We ran r²SCAN on r²SCAN+rVV10 geometries on intact adsorbed SiMe3(NHSiMe3) on a-Si3N4 with 4.3 NH2/nm² and 4.3 NH/nm² (coverage 0.86 per nm²) (remark: one small patch, and a learned potential made the glass; the surface is metastable, as it has a lower form) and found that its ΔE_vac (adsorbate-covered minus adsorbate-free surface) is 0.51 eV.
When H at an interstitial site in amorphous In-Ga-Zn oxide (In:Ga:Zn = 5:1:3 at. ratio) (168-atom sample no. 5) is calculated with HSE06 + transition-state theory with r²SCAN prefactors (remark: a learned potential made the glass; the activation energy is too high, to judge by measurements), the common logarithm of the defect's diffusion coefficient in cm² s⁻¹, charge state +1, 100 °C is -21.6, the common logarithm of the defect's diffusion coefficient in cm² s⁻¹, charge state +1, 200 °C is -17.1, the common logarithm of the defect's diffusion coefficient in cm² s⁻¹, charge state +1, 300 °C is -14.1 and the common logarithm of the defect's diffusion coefficient in cm² s⁻¹, charge state +1, 400 °C is -12.0.
We ran ωB97M-V//ωB97X-D3(BJ) on gaseous Y(vinyl)3 (name: trivinylyttrium) and found that its contribution of yttrium 5s atomic orbitals to the molecular orbital holding the excess electron in the relaxed anion is 37 %, its contribution of yttrium 4d atomic orbitals to the molecular orbital holding the excess electron in the relaxed anion is 31 %, its contribution of carbon 2p atomic orbitals to the molecular orbital holding the excess electron in the relaxed anion is 4 %, its excess-electron MO fraction outside the free atoms' occupied AO shells (optimized anion) is 26 % and its r_rms (added-electron orbital, anion at its optimized geometry) is 2.6 Å.
When dissociative electron attachment to gas-phase Cr(CO)4(OH2) producing Cr(CO)3(OH2)⁻ and CO is calculated with ωB97M-V//ωB97X-D3(BJ) (remark: not checked against measurements; the double hybrid and the other functionals disagree; a ground state's spin is unsure), the 0 K thermochemical threshold energy is 0.82 eV.
We ran hybrid DFT (HSE06) on Ni migration by the interstitial mechanism in Si2N2O in Cmc21 (path: the lowest for long-range travel along one line, charge +1) (remark: not checked against measurements) and found that its barrier height for migration is 0.14 eV.
When an O atom (bonded to 4 In at 2.10 to 2.29 Å) in a-In–Ga–Zn–O with cation ratio In:Ga:Zn = 10:1:1 (defect-free, quenched sample 7) is calculated with r²SCAN with semicore states (remark: such values missed their lab check; a learned potential made the glass), the nuclear quadrupole coupling constant C_Q of ¹⁷O is 1.61 MHz.
When Sn in place of one Si atom in the top plane of the Si-terminated C49-TiSi2(021) surface (axes a < c < b) is calculated with RPBE on rescaled rev-vdW-DF2 geometries (remark: the same calculation in rev-vdW-DF2 missed its lab check on pure metals; the real surface would probably be partly covered by its own adatoms), the Sn-for-Si substitution energy vs. α-Sn(s) and Si(s) is -0.23 eV and the energy of segregation from the corresponding site 5.4 Å deep to this site (negative if favorable) is -1.87 eV.
When the gas-phase ligand exchange via proton transfer PtF6 + CH3C(O)OH → Pt(CH3C(O)O)F5 + HF is calculated with PBE0-D3(BJ)//ωB97X-D3(BJ) (remark: the same calculation in ωB97M-V missed its lab check on activation energies; strong spin-orbit coupling is left out), the activation enthalpy ΔH‡ at 298 K for the triplet pathway from isolated reactants is 12.6 kJ mol⁻¹.